First-principles data

## beta-silicon nitride, Vac_N–Al_Si complex, charge +1, spin 1/2, on the N site with 3 Si at a mean 1.73 Å, about Cs symmetry, nucleus: N with 2 Si at 1.72 Å and 1 Al at 1.77 Å, 3.21 Å from the atom with the most spin
DD-PBE0 on HSE06 geometries results
remark: this charge is never the stable one
¹⁴N isotropic hyperfine coupling constant: 4.97 MHz
axial part b of the ¹⁴N hyperfine interaction (A∥ = a_iso + 2b): 0.98 MHz
CQ(¹⁴N): -1.61 MHz
Voronoi spin population of the atom: 0.019 electrons

## wurtzite GaN (space group P63mc), interstitial F next to interstitial F, charge -1, spin 1/2, about Cs symmetry, nucleus: N with 4 Ga at 1.92 to 1.97 Å, 2.76 Å from the atom with the most spin
PBEsol on HSE06 geometries results
¹⁴N isotropic hyperfine coupling constant: 1.57 MHz
axial part b of the ¹⁴N hyperfine interaction (A∥ = a_iso + 2b): 1.24 MHz
CQ(¹⁴N): -0.60 MHz
Voronoi spin population of the atom: 0.019 electrons

## sinoite (disilicon dinitride oxide), Cu_Si center, charge +1, spin 2, about C1 symmetry, nucleus: N with 2 Si at 1.76 Å and 1 Cu at 1.85 Å, 1.85 Å from the atom with the most spin
HSE06 results
¹⁴N isotropic hyperfine coupling constant: 13.3 MHz
axial part b of the ¹⁴N hyperfine interaction (A∥ = a_iso + 2b): 7.51 MHz
CQ(¹⁴N): 3.55 MHz
nuclear quadrupole coupling asymmetry η: 0.10
Voronoi spin population of the atom: 0.833 electrons
l = 0 projected spin population in the atom's PAW sphere: 0.028 electrons

## aluminum nitride (AlN), Vac_N center, charge 0, spin 1/2, about Cs symmetry, nucleus: N with 4 Al at 1.88 to 1.90 Å, 4.82 Å from the atom with the most spin, mean of 2 alike
r²SCAN on HSE06 geometries results
remark: in a test radical the isotropic part was over 25% off the all-electron value
¹⁴N isotropic hyperfine coupling constant: 16.5 MHz
axial part b of the ¹⁴N hyperfine interaction (A∥ = a_iso + 2b): 1.65 MHz